compound & symmetry & theory & remark & energy of mixing from LaTi2O6 and LaSn2O6 in the I-42m structure [meV/atom] \\
\hline
tetragonal LaTiSnO6 & #82 & MACE-MPA-0 (machine-learned potential) & doubtful: the cell and its end members may not have kept one structure & 8.631 \\